First-principles data

We ran transition-state theory on HSE06-D3(BJ)//r²SCAN+rVV10 on the reaction O-H* + Hf(NMe2)4 → O-Hf(NMe2)3* + HNMe2 (Hf(NMe2)4 = tetrakis(dimethylamido)hafnium) at a full inhibitor layer of 3-hexyne (bound by hexyne + H* → C6H11*; 2.5 per nm²) on a-HfO2 slab with 6.7 surface OH per nm² (1.19 nm² cell, gas at 10 Pa) (remark: not checked against measurements; a surface atom is drawn up, over an unknown barrier; an unconfirmed saddle; one patch of a glass that a learned potential made; the top may be a constrained point on the way into the layer; with estimated vibrations) and found that its log10(r_net / s⁻¹) per site at 150 °C, competing reactions neglected is -17.6, its log10(r_net / s⁻¹) per site at 250 °C, competing reactions neglected is -15.3 and its log10(r_net / s⁻¹) per site at 350 °C, competing reactions neglected is -13.7.
When Si(OEt)4 adsorbed on Si(100)-(2×1), with one Cl on each dimer atom (coverage 0.85 per nm², intact) is calculated with r²SCAN+rVV10, the net Bader charge of the adsorbate is 0.00 e and the vacuum-level change caused by the adsorbate is -0.09 eV.
When an F atom (in ClF2; bonded to Cl; F-Cl 1.77 Å) of reacted ClF3 (split into ClF2HO (with OH from the slab, with no bond to the surface) and F (on Si)) on OH-terminated α-cristobalite SiO2(101) bearing 4.9 single Si–OH groups per square nanometer (coverage 0.61 per nm²) is calculated with r²SCAN on r²SCAN+rVV10 geometries (remark: other products may be lower), the F Bader charge (ground state) is -0.51 e, the Bader charge of F with the core hole (hole charge included) is 0.08 e and the increase in the adsorbate's Bader electron population with the core hole (an overestimate of the charge transfer) is 0.30.
We ran ωB97M-V//r²SCAN+rVV10 on the etch step (*N)2SiF2 + H2O(g) → (*N)SiF2(OH) + *NH (H2O breaking the Si-N back bond; once the site has reacted with 1 HF) on amorphous Si3N4 with 4.3 F and 4.3 NH per nm² (at a site where one Si atom starts bonded to F at 1.58, F at 1.58, N at 1.73, N at 1.74 Å, 1.16 nm² cell) (remark: not checked against measurements; its edge-sharing tetrahedra may be unusually reactive; one patch of a glass that a learned potential made; one site of one small amorphous model; the surface is metastable, as it has a lower form) and found that its energy of the product relative to the separated reactants is -0.71 eV.
When Ru(cyclo[CH2CHCHCHCHCH])(cymene) adsorbed on Ru(10-11) (cymene: p-cymene) is calculated with RPBE//rev-vdW-DF2 (remark: the same calculation in rev-vdW-DF2 missed its lab check), the formation energy relative to Ru(s), CH4(g) and H2(g) is 17.53 eV.
We ran HSE06 on r²SCAN geometries on a Zn atom (bonded to 4 O; 2.47 Å from the defect) at interstitial H (charge +1; as a hydroxyl; nearest metals Zn at 2.5 Å, In at 2.6 Å, Zn at 2.6 Å, In at 2.8 Å and In at 3.0 Å) in low-density amorphous structure of InGaZnO4 at 4.75 grams per cubic centimetre (remark: such values missed their lab check; a learned potential made the glass) and found that its electric quadrupole interaction constant C_Q(⁶⁷Zn) is -24.5 MHz.
We ran r2SCAN on moly disilicide (MoSi2) (I4/mmm, No. 139) (C11b structure, under a constant hydrostatic pressure of 4 GPa) and found that its length of lattice vector a is 3.182 angstrom and its lattice parameter c is 7.778 angstrom. Measurements on MoSi2 (tetragonal, I4/mmm) at ambient pressure find a = 3.2, c = 7.8 Å.
We ran r2SCAN on the Ge–O complex (Ge(Ga)–O(N)) in wurtzite gallium mononitride (P6_3mc, No. 186) (charge 0, Cs symmetry, local vibrational mode: the only one, in a phonon gap) (remark: its lab check passed, but had no case like this) and found that its harmonic vibrational frequency is 355 1/cm and its harmonic vibrational frequency with ¹⁸O substituted for ¹⁶O at the defect O atom is 352 1/cm.
We ran r2SCAN on O segregated at the Σ5 (210)[001] symmetric tilt grain boundary in fcc Ir (one solute atom per 0.83 nm²) (remark: only its sign was checked against measurements; a lower, rearranged form isn't counted; the fracture surfaces are metastable) and found that its change in ideal work of separation per segregant atom, Rice-Wang thermodynamic model, segregant at its most favourable site on either fracture surface (negative if embrittling) is -2.82 eV and its change in work of separation per area, solute in the most favourable surface site on either side of the fracture is -0.55 J m-2.
When an O vacancy with added F near the interface of amorphous SiO2 on amorphous InGaZnO4 (model 2) (1.2 Å into the amorphous InGaZnO4 from interface 1) is calculated with HSE06 (remark: one site in one model; the defect moves or rebonds away from this site; a nearby site is lower; a lower structure may be missing; not checked against measurements), the energy change on passivation, atoms exchanged with F2 molecules, Fermi level at midgap of amorphous InGaZnO4 (negative if exothermic) is -2.78 eV and the reaction energy of passivation by HF with release of 1/2 H2, Fermi level at midgap of amorphous InGaZnO4 (negative = exothermic) is 0.12 eV.
We ran transition-state theory on optB88-vdW//r²SCAN+rVV10 on the reaction O-[C3H7Cl2Si]* + MoO2Cl2 → O-MoOCl2(O[C3H7Cl2Si])* at a full inhibitor layer of trichloro(propyl)silane (bound by Si(nPr)Cl3 + H* → SiC3H7Cl2* + HCl; 2.7 per nm²) on amorphous Al2O3 with 7.2 OH per nm² (1.11 nm² cell, gas at 10 Pa) (remark: not checked against measurements; an unconfirmed saddle; one patch of a glass that a learned potential made; the slab has a lower form; with estimated vibrations) and found that its log10 of the forward rate constant from the adsorbed state (s⁻¹) at 400 °C is 3.4.
When Mg at the Rh(111)/TiN(111) coincidence interface with Ti-terminated TiN (one solute atom per 1.00 nm², matched at 16:13 surface cells, rotated by 13.9°, TiN strained by -0.4% and -0.4%) is calculated with r2SCAN (remark: not checked against measurements; an idealized interface, with no sites tried inside the TiN; the conductor would break within itself first), the ΔE_seg^s, bulk Rh substitutional site → Rh fracture surface (negative if segregation is favored) is -0.75 eV.
When an In atom (bonded to 5 O; 3.28 Å from the defect) at interstitial H (charge +1; as a hydroxyl; nearest metals Ga at 2.5 Å, Ga at 2.6 Å, In at 2.9 Å, In at 3.3 Å and Zn at 3.5 Å) in amorphous In-Ga-Zn-O (In:Ga:Zn = 1:3:2) is calculated with HSE06 on r²SCAN geometries (remark: such values missed their lab check, which had only other elements; a learned potential made the glass; the sign means little, as η is near 1), the QCC C_Q for In-115 is 225 MHz.
We ran r²SCAN + a Boltzmann-Landauer line model on a polycrystalline L12 Al3Sc interconnect line with a 1 nm nonconducting liner (trench twice as deep as wide, 295 K, diffuse walls, no grain boundaries) (remark: not checked against measurements; some of the line model's inputs missed their lab checks) and found that its resistance per unit length for a 12 nm wide trench is 658 Ω/μm.
When the third intermediate in the aqueous cleavage of the Si-O bond of SiF3-OSO2OH (a cluster model of SiO2 in sulfuric acid) by water (helped by H3PO4) (3 further explicit waters, etchant at 1 mol/L, associative path; at this point: adduct) is calculated with ωB97M-V/SMD//B3LYP-D4, the WBI of the Si–O bond to the leaving group is 0.42, the IAO atomic charge at the Si centre is 1.95 e and the IAO charge on the leaving O is -0.93 e.
We ran HISS + one-dimensional multiphonon theory with HSE06 coupling on H in an interstitial position (H(i)) in carbon (C) (Fd-3m, No. 227) (net spin 0 μB at charge +1 and 1 μB at charge 0) (remark: from an extrapolated curve; other routes probably dominate; such values missed their lab check badly, and real capture can be far faster) and found that its electron-capture cross section of the +1 charge state at 300 K, direct multiphonon process is 8.6e-22 cm².